First-principles data

Within r2SCAN molecular dynamics, the recoil ejection of HfCl from the surface of chlorinated monoclinic HfO2(-111), with 2.3 terminal Cl and 6.9 bridging Cl per nm² (kick along the outward normal to the group HfCl as a whole with ligands that it shared with its neighbours, which has 6 Hf-O, 1 Hf-Cl and 1 Cl-Hf bonds to the surface and whose Hf lies 2.88 Å below the highest atom, 1.31 nm² cell at 0 K) (remark: not checked against measurements; may be off, as the trajectory didn't conserve energy well) is found to have an estimated residual outward kinetic energy of HfCl3O after escape, for a recoil energy of 15.58 eV of 0.00 eV.